Q: What does r2SCAN+rVV10 give for a film of cubic Mo3Ge(100) on fcc Cu(100)?
A: The work of separation is 3.68 J/m², the minimum atom–atom distance between film and substrate is 2.44 Å and the Φ(Mo3Ge) − Φ(Cu) is -0.00112 eV.

Q: What does r2SCAN+rVV10 give for a film of α-Al(111) on monoclinic Pd5B2(100)?
A: The work of separation is 3.87 J/m² and the minimum atom–atom distance between film and substrate is 2.50 Å.

Q: What does r2SCAN+rVV10 give for Pnma Sb2Se3(100) on P-4m2 AlGaAs2(100) [zincblende (110)]?
A: The work of separation is 0.436 J/m², the minimum atom–atom distance between film and substrate is 2.54 Å and the interfacial dipole shift is -0.689 eV.

Q: What does r2SCAN+rVV10 give for a film of tetragonal InGaP2(100) [zincblende (110)] on tetragonal ZnGeP2(101)?
A: The work of separation is 1.06 J/m², the minimum atom–atom distance between film and substrate is 2.23 Å and the interfacial dipole shift is -0.0702 eV.

Task: estimate the r2SCAN+rVV10 result for a film of tetragonal SmSF(001) on antifluorite K2S(111).
Answer: work of separation 0.244 J/m², minimum atom–atom distance between film and substrate 3.33 Å and interfacial dipole shift 1.66 eV

Q: What does r2SCAN+rVV10 give for a film of hexagonal C(0001) on orthorhombic Pd3B(010)?
A: The work of separation is 0.643 J/m², the minimum atom–atom distance between film and substrate is 2.25 Å and the Φ(C) − Φ(Pd3B) is -0.262 eV.

Task: estimate the r2SCAN+rVV10 result for a film of cubic PbTe(100) on pyrite-type RuTe2(100).
Answer: work of separation 0.883 J/m², minimum atom–atom distance between film and substrate 2.76 Å and interfacial dipole shift -0.885 eV

Q: What does r2SCAN+rVV10 give for a film of tetragonal WSi2(110) on fluorite ThO2(111) (remark: this method failed a lab check: work of separation)?
A: The work of separation is 1.14 J/m².

Task: estimate the r2SCAN+rVV10 result for P-4m2 AlInP2(100) [zincblende (110)] on C2/m Ga2O3(100).
Answer: work of separation 0.923 J/m², minimum atom–atom distance between film and substrate 1.82 Å and interfacial dipole shift 0.622 eV

Q: What does r2SCAN+rVV10 give for a film of cubic NbC(100) on perovskite KTaO3(110) (remark: this method failed a lab check: work of separation)?
A: The work of separation is 0.992 J/m².

Task: estimate the r2SCAN+rVV10 result for a film of rhombohedral BiI3(0001) on rhombohedral Bi2Te3(0001).
Answer: work of separation 0.236 J/m², minimum atom–atom distance between film and substrate 4.06 Å and interfacial dipole shift -0.0506 eV

Q: What does r2SCAN+rVV10 give for I4/mmm Ba2ZnN2(101) on C2/m BiSe2(10-1)?
A: The work of separation is 1.31 J/m², the minimum atom–atom distance between film and substrate is 2.17 Å and the interfacial dipole shift is -2.82 eV.

Q: What does r2SCAN+rVV10 give for a film of mullite-type Bi2Al4O9(010) on cubic Si(110)?
A: The work of separation is 1.42 J/m², the minimum atom–atom distance between film and substrate is 1.65 Å and the interfacial dipole shift is -1.99 eV.

Q: What does r2SCAN+rVV10 give for Au(111) bonded to ZnGa2O4(001) (spinel type) (remark: this method failed a lab check: a work of adhesion's change between two substrates)?
A: The work of separation is 0.950 J/m², the work of adhesion W_ad (at most 2γ_metal) is 0.952 J/m² and the equilibrium contact angle is 103 deg.

Task: estimate the r2SCAN+rVV10 result for a film of cubic CdTe(110) on scheelite-type HfGeO4(001), coincidence cell 2.
Answer: work of separation 0.235 J/m², minimum atom–atom distance between film and substrate 2.64 Å and interfacial dipole shift -0.0111 eV

Task: estimate the r2SCAN+rVV10 result for a film of orthorhombic Al4CO4(010) on orthorhombic LaCrO3(110).
Answer: work of separation 2.74 J/m², minimum atom–atom distance between film and substrate 1.76 Å and interfacial dipole shift 1.74 eV

Task: estimate the r2SCAN+rVV10 result for Pt(111) on HfO2(101) (tetragonal zirconia structure) (remark: this method failed a lab check: a work of adhesion's change between two substrates).
Answer: work of separation 1.30 J/m², work of adhesion W_ad (at most 2γ_metal) 1.30 J/m² and equilibrium contact angle 112 deg

Task: estimate the r2SCAN+rVV10 result for a film of hexagonal Hf(0001) on tetragonal SnO(001) (remark: this method failed a lab check: work of separation).
Answer: work of separation 1.63 J/m²

Q: What does r2SCAN+rVV10 give for a film of fcc Pt(111) on trigonal TiSe2(0001)?
A: The work of separation is 1.17 J/m², the minimum atom–atom distance between film and substrate is 2.51 Å and the Φ(Pt) − Φ(TiSe2) is 0.238 eV.

Task: estimate the r2SCAN+rVV10 result for a film of perovskite LaLuO3(100) on cubic BAs(110).
Answer: work of separation 1.53 J/m², minimum atom–atom distance between film and substrate 1.42 Å and interfacial dipole shift -2.21 eV

Task: estimate the r2SCAN+rVV10 result for a film of cubic BaZrO3(110) on tetragonal CdSnAs2(100), coincidence cell 3.
Answer: work of separation 0.636 J/m², minimum atom–atom distance between film and substrate 2.10 Å and interfacial dipole shift -0.938 eV

Task: estimate the r2SCAN+rVV10 result for Pm-3m SrTl(111) on P63/mmc AgCoO2(0001) (remark: this method failed a lab check: work of separation).
Answer: work of separation 3.53 J/m²

Task: estimate the r2SCAN+rVV10 result for a film of monoclinic Nb2O5(111) on rhombohedral BaNiF6(10-10).
Answer: work of separation 0.636 J/m², minimum atom–atom distance between film and substrate 2.25 Å and interfacial dipole shift 0.232 eV

Task: estimate the r2SCAN+rVV10 result for Cmcm La3TaO7(001) on Fm-3m CsH(110).
Answer: work of separation 0.825 J/m², minimum atom–atom distance between film and substrate 1.89 Å and interfacial dipole shift 1.13 eV

Q: What does r2SCAN+rVV10 give for P41212 SiO2(101) on R-3c Cr2O3(0001)?
A: The work of separation is 1.81 J/m², the minimum atom–atom distance between film and substrate is 1.61 Å and the interfacial dipole shift is 3.31 eV.

Task: estimate the r2SCAN+rVV10 result for a film of tetragonal TaP(101) on cubic SnF3(100) (remark: this method failed a lab check: work of separation).
Answer: work of separation 1.10 J/m²

Q: What does r2SCAN+rVV10 give for a film of β-W(100) on B2 PrMg(100)?
A: The work of separation is 3.17 J/m², the minimum atom–atom distance between film and substrate is 2.89 Å and the Φ(W) − Φ(PrMg) is 2.64 eV.

Task: estimate the r2SCAN+rVV10 result for a film of cubic VN(100) on rhombohedral NiS(11-20).
Answer: work of separation 1.28 J/m², minimum atom–atom distance between film and substrate 1.84 Å and Φ(VN) − Φ(NiS) -1.59 eV

Task: estimate the r2SCAN+rVV10 result for F-43m TbNiSb(110) on Pm-3m SrTiO3(110).
Answer: work of separation 1.63 J/m², minimum atom–atom distance between film and substrate 1.98 Å and interfacial dipole shift -0.156 eV

Task: estimate the r2SCAN+rVV10 result for F-43m AlSb(110) on Fd-3m Si(110).
Answer: work of separation 1.68 J/m², minimum atom–atom distance between film and substrate 2.40 Å and interfacial dipole shift -0.658 eV

Task: estimate the r2SCAN+rVV10 result for a film of bcc V(110) on orthorhombic NiSi(111).
Answer: work of separation 5.06 J/m², minimum atom–atom distance between film and substrate 2.37 Å and Φ(V) − Φ(NiSi) 0.0976 eV

Q: What does r2SCAN+rVV10 give for a film of cubic TiN(100) on bcc V(100)?
A: The work of separation is 4.77 J/m², the minimum atom–atom distance between film and substrate is 1.95 Å and the Φ(TiN) − Φ(V) is -1.06 eV.